Simulation summary

r2SCAN molecular dynamics run on clean Al(110) surface, recoil ejection of Al from the surface, recoil atom: outermost Al, Al–Al bonds to surface: 7, direction: outward normal, recoil energy: 4.102 eV, cell area: 0.90 nm², temperature: 0 K, trajectories: 1 finished: height of the Al atom above its initial position at 92.94 fs = 3.54 Å, height of the Al atom above its initial position at 116.28 fs = 4.03 Å